Relaxed structures from a DFT study of CHCHCHCCH adsorbed on Co/Si-terminated CoSi2(110)

They can include metastable forms and reference structures, such as a clean host or a free molecule. Learned potentials proposed many of the starting structures, and made any amorphous part.

A slab (C5Co30H4Si60), relaxed in rev-vdW-DF2 with the first 54 atoms held:
99
Lattice="11.3475 0 0 -3.7825 10.6985 0 0 0 25" pbc="T T F"
Co 0 0 6
Si 6.935 0.446 6
Si 9.456 1.337 6
Co 5.043 1.783 6
Si 0.63 2.229 6
Si 3.152 3.12 6
Co -1.261 3.566 6
Si 5.674 4.012 6
Si 8.195 4.904 6
Co 3.783 5.349 6
Si -0.63 5.795 6
Si 1.891 6.687 6
Co -2.522 7.132 6
Si 4.413 7.578 6
Si 6.935 8.47 6
Co 2.522 8.915 6
Si -1.891 9.361 6
Si 0.63 10.253 6
Si 1.261 0.446 7.891
Co 8.195 0.892 7.891
Si 3.783 1.337 7.891
Si 6.304 2.229 7.891
Co 1.891 2.675 7.891
Si 8.826 3.12 7.891
Si 0 4.012 7.891
Co 6.935 4.458 7.891
Si 2.522 4.904 7.891
Si 5.043 5.795 7.891
Co 0.63 6.241 7.891
Si 7.565 6.687 7.891
Si -1.261 7.578 7.891
Co 5.674 8.024 7.891
Si 1.261 8.47 7.891
Si 3.782 9.361 7.891
Co -0.63 9.807 7.891
Si 6.304 10.253 7.891
Co 0 0 9.783
Si 6.935 0.446 9.783
Si 9.456 1.337 9.783
Co 5.043 1.783 9.783
Si 0.63 2.229 9.783
Si 3.152 3.12 9.783
Co -1.261 3.566 9.783
Si 5.674 4.012 9.783
Si 8.195 4.904 9.783
Co 3.783 5.349 9.783
Si -0.63 5.795 9.783
Si 1.891 6.687 9.783
Co -2.522 7.132 9.783
Si 4.413 7.578 9.783
Si 6.935 8.47 9.783
Co 2.522 8.915 9.783
Si -1.891 9.361 9.783
Si 0.63 10.253 9.783
Co 1.863 2.668 11.63
Co 6.942 4.448 11.623
Co 5.692 8.01 11.637
Si 1.258 0.431 11.687
Co 8.19 0.912 11.703
Si 3.778 1.367 11.678
Si 6.28 2.226 11.712
Si 8.84 3.143 11.696
Si -0.017 4.021 11.693
Si 2.518 4.883 11.658
Si 5.034 5.788 11.674
Co 0.635 6.265 11.696
Si 7.579 6.676 11.7
Si -1.287 7.578 11.695
Si 1.296 8.474 11.695
Si 3.806 9.347 11.653
Co -0.609 9.799 11.681
Si 6.314 10.246 11.684
Si 9.533 1.362 13.473
Si 0.65 2.24 13.533
Si 3.136 3.11 13.521
Si 5.645 4.067 13.493
Co 3.747 5.345 13.521
Si -0.678 5.801 13.491
Si 4.394 7.547 13.516
Si 6.898 8.465 13.53
Si -1.922 9.332 13.499
Si 6.968 0.409 13.562
Co 5.027 1.835 13.617
Co -1.263 3.582 13.585
Si 8.14 4.881 13.559
Co 8.793 7.119 13.588
Co 2.595 8.945 13.551
Si 0.582 10.287 13.557
Co -3.776 10.688 13.565
Si 1.838 6.649 13.655
C 1.651 7.914 15.049
C 6.43 1.346 15.084
C 1.245 9.275 15.057
H 7.02 2.226 15.363
H 2.189 7.585 15.951
C 5.816 0.67 16.204
C 1.454 10.124 16.219
H 5.869 1.195 17.164
H 1.109 9.726 17.179

A slab (C5Co30H4Si60), relaxed in rev-vdW-DF2 with the first 54 atoms held:
99
Lattice="11.3475 0 0 -3.7825 10.6985 0 0 0 25" pbc="T T F"
Co 0 0 6
Si 6.935 0.446 6
Si 9.456 1.337 6
Co 5.043 1.783 6
Si 0.63 2.229 6
Si 3.152 3.12 6
Co -1.261 3.566 6
Si 5.674 4.012 6
Si 8.195 4.904 6
Co 3.783 5.349 6
Si -0.63 5.795 6
Si 1.891 6.687 6
Co -2.522 7.132 6
Si 4.413 7.578 6
Si 6.935 8.47 6
Co 2.522 8.915 6
Si -1.891 9.361 6
Si 0.63 10.253 6
Si 1.261 0.446 7.891
Co 8.195 0.892 7.891
Si 3.783 1.337 7.891
Si 6.304 2.229 7.891
Co 1.891 2.675 7.891
Si 8.826 3.12 7.891
Si 0 4.012 7.891
Co 6.935 4.458 7.891
Si 2.522 4.904 7.891
Si 5.043 5.795 7.891
Co 0.63 6.241 7.891
Si 7.565 6.687 7.891
Si -1.261 7.578 7.891
Co 5.674 8.024 7.891
Si 1.261 8.47 7.891
Si 3.782 9.361 7.891
Co -0.63 9.807 7.891
Si 6.304 10.253 7.891
Co 0 0 9.783
Si 6.935 0.446 9.783
Si 9.456 1.337 9.783
Co 5.043 1.783 9.783
Si 0.63 2.229 9.783
Si 3.152 3.12 9.783
Co -1.261 3.566 9.783
Si 5.674 4.012 9.783
Si 8.195 4.904 9.783
Co 3.783 5.349 9.783
Si -0.63 5.795 9.783
Si 1.891 6.687 9.783
Co -2.522 7.132 9.783
Si 4.413 7.578 9.783
Si 6.935 8.47 9.783
Co 2.522 8.915 9.783
Si -1.891 9.361 9.783
Si 0.63 10.253 9.783
Si 1.301 0.426 11.634
Si 6.332 2.236 11.64
Co 6.928 4.448 11.619
Co 0.608 6.217 11.604
Co 5.684 7.993 11.616
Si 6.309 10.194 11.633
Co 8.215 0.876 11.707
Si 3.823 1.381 11.721
Si 8.838 3.172 11.733
Si 2.52 4.942 11.696
Si 5.02 5.789 11.692
Si 7.591 6.704 11.684
Si -1.265 7.606 11.672
Si 1.274 8.441 11.681
Si 3.8 9.323 11.652
Co -0.573 9.84 11.681
Co 1.836 2.686 11.802
Si -0.079 4.025 11.768
Si 9.549 1.351 13.444
Si 3.314 3.185 13.438
Si 6.916 0.32 13.533
Si -0.574 5.975 13.537
Si 4.483 7.635 13.538
Si 6.935 8.489 13.52
Co 2.528 8.837 13.519
Si -1.913 9.382 13.513
Si 0.725 10.33 13.529
Co -3.77 10.695 13.46
Co 5.214 1.952 13.592
Si 0.543 2.189 13.629
Si 5.71 4.203 13.618
Si 7.989 5.064 13.553
Co 3.765 5.424 13.581
Si 1.799 6.651 13.584
Co -2.506 7.166 13.575
Co 9.903 3.845 13.817
C 8.532 2.082 14.841
C 7.177 1.597 14.862
C 0.182 3.358 15.025
H 0.993 4.066 15.247
H 6.622 1.697 15.805
C 9.069 3.034 15.751
C -0.954 3.544 15.858
H 8.358 3.485 16.456
H -0.852 4.327 16.617

A slab (C5Co30H4Si60), relaxed in rev-vdW-DF2 with the first 54 atoms held:
99
Lattice="11.3475 0 0 -3.7825 10.6985 0 0 0 25" pbc="T T F"
Co 0 0 6
Si 6.935 0.446 6
Si 9.456 1.337 6
Co 5.043 1.783 6
Si 0.63 2.229 6
Si 3.152 3.12 6
Co -1.261 3.566 6
Si 5.674 4.012 6
Si 8.195 4.904 6
Co 3.783 5.349 6
Si -0.63 5.795 6
Si 1.891 6.687 6
Co -2.522 7.132 6
Si 4.413 7.578 6
Si 6.935 8.47 6
Co 2.522 8.915 6
Si -1.891 9.361 6
Si 0.63 10.253 6
Si 1.261 0.446 7.891
Co 8.195 0.892 7.891
Si 3.783 1.337 7.891
Si 6.304 2.229 7.891
Co 1.891 2.675 7.891
Si 8.826 3.12 7.891
Si 0 4.012 7.891
Co 6.935 4.458 7.891
Si 2.522 4.904 7.891
Si 5.043 5.795 7.891
Co 0.63 6.241 7.891
Si 7.565 6.687 7.891
Si -1.261 7.578 7.891
Co 5.674 8.024 7.891
Si 1.261 8.47 7.891
Si 3.782 9.361 7.891
Co -0.63 9.807 7.891
Si 6.304 10.253 7.891
Co 0 0 9.783
Si 6.935 0.446 9.783
Si 9.456 1.337 9.783
Co 5.043 1.783 9.783
Si 0.63 2.229 9.783
Si 3.152 3.12 9.783
Co -1.261 3.566 9.783
Si 5.674 4.012 9.783
Si 8.195 4.904 9.783
Co 3.783 5.349 9.783
Si -0.63 5.795 9.783
Si 1.891 6.687 9.783
Co -2.522 7.132 9.783
Si 4.413 7.578 9.783
Si 6.935 8.47 9.783
Co 2.522 8.915 9.783
Si -1.891 9.361 9.783
Si 0.63 10.253 9.783
Co 8.184 0.921 11.614
Co 1.915 2.699 11.603
Co 6.943 4.466 11.619
Si 7.536 6.68 11.641
Si 1.219 8.489 11.635
Si 3.777 9.419 11.634
Si 1.247 0.475 11.682
Si 3.788 1.31 11.673
Si 6.278 2.211 11.684
Si 8.85 3.123 11.692
Si 0.003 3.971 11.695
Si 5.033 5.744 11.732
Si -1.301 7.535 11.721
Co 5.654 8.04 11.706
Co -0.687 9.775 11.68
Si 6.286 10.292 11.652
Si 2.602 4.891 11.768
Co 0.685 6.228 11.802
Si -0.794 5.725 13.439
Si 4.321 7.564 13.443
Co -0.011 0.086 13.52
Si 6.933 0.426 13.521
Si 9.373 1.275 13.543
Si 3.097 2.941 13.537
Si 6.955 8.598 13.532
Co 2.507 8.918 13.461
Si -1.986 9.29 13.529
Si 0.651 10.233 13.514
Co 5.029 1.751 13.575
Si 0.733 2.268 13.588
Co 10.109 3.482 13.58
Si 5.884 3.853 13.554
Si 8.164 4.713 13.619
Si 1.979 6.724 13.629
Co 8.657 6.967 13.59
Co 3.969 5.07 13.818
C 5.337 6.84 14.842
C 6.691 7.326 14.864
C 2.342 5.555 15.025
H 1.531 4.847 15.249
C 4.803 5.883 15.748
H 7.247 7.224 15.807
C 3.479 5.37 15.856
H 5.515 5.433 16.452
H 3.38 4.586 16.615

A slab (C5Co30H4Si60), relaxed in rev-vdW-DF2 with the first 54 atoms held:
99
Lattice="11.3475 0 0 -3.7825 10.6985 0 0 0 25" pbc="T T F"
Co 0 0 6
Si 6.935 0.446 6
Si 9.456 1.337 6
Co 5.043 1.783 6
Si 0.63 2.229 6
Si 3.152 3.12 6
Co -1.261 3.566 6
Si 5.674 4.012 6
Si 8.195 4.904 6
Co 3.783 5.349 6
Si -0.63 5.795 6
Si 1.891 6.687 6
Co -2.522 7.132 6
Si 4.413 7.578 6
Si 6.935 8.47 6
Co 2.522 8.915 6
Si -1.891 9.361 6
Si 0.63 10.253 6
Si 1.261 0.446 7.891
Co 8.195 0.892 7.891
Si 3.783 1.337 7.891
Si 6.304 2.229 7.891
Co 1.891 2.675 7.891
Si 8.826 3.12 7.891
Si 0 4.012 7.891
Co 6.935 4.458 7.891
Si 2.522 4.904 7.891
Si 5.043 5.795 7.891
Co 0.63 6.241 7.891
Si 7.565 6.687 7.891
Si -1.261 7.578 7.891
Co 5.674 8.024 7.891
Si 1.261 8.47 7.891
Si 3.782 9.361 7.891
Co -0.63 9.807 7.891
Si 6.304 10.253 7.891
Co 0 0 9.783
Si 6.935 0.446 9.783
Si 9.456 1.337 9.783
Co 5.043 1.783 9.783
Si 0.63 2.229 9.783
Si 3.152 3.12 9.783
Co -1.261 3.566 9.783
Si 5.674 4.012 9.783
Si 8.195 4.904 9.783
Co 3.783 5.349 9.783
Si -0.63 5.795 9.783
Si 1.891 6.687 9.783
Co -2.522 7.132 9.783
Si 4.413 7.578 9.783
Si 6.935 8.47 9.783
Co 2.522 8.915 9.783
Si -1.891 9.361 9.783
Si 0.63 10.253 9.783
Co 8.153 0.887 11.606
Co 6.9 4.442 11.633
Co 0.657 6.223 11.624
Si 7.548 6.65 11.624
Si -1.232 7.54 11.642
Si 6.275 10.272 11.645
Si 1.237 0.458 11.714
Si 3.781 1.341 11.717
Si 6.285 2.225 11.689
Co 1.902 2.684 11.654
Si 8.803 3.117 11.657
Si -0.006 3.998 11.712
Si 2.546 4.89 11.725
Si 5.033 5.814 11.693
Co 5.708 8.056 11.704
Si 1.267 8.464 11.699
Si 3.766 9.344 11.712
Co -0.663 9.8 11.736
Co 8.804 7.068 13.434
Co 11.188 0.087 13.527
Si 6.976 0.422 13.548
Si 9.352 1.36 13.527
Co 5.112 1.765 13.549
Si 0.584 2.219 13.512
Co 10.002 3.555 13.531
Si 8.142 4.877 13.543
Si -0.655 5.773 13.501
Si 1.867 6.657 13.524
Si 0.696 10.259 13.508
Si 3.173 3.069 13.597
Si 5.668 4.018 13.565
Co 3.809 5.38 13.56
Si 4.464 7.585 13.571
Co 2.526 8.877 13.593
Si -1.936 9.274 13.565
Si 6.911 8.317 13.8
C 1.804 2.595 14.936
C -2.761 10.16 15.039
C 7.26 9.625 15.143
H 1.558 3.572 15.388
C 1.706 0.283 16.04
C 2.061 1.591 15.991
H 6.594 9.873 15.977
H 2.583 1.978 16.873
H -1.812 10.44 16.957
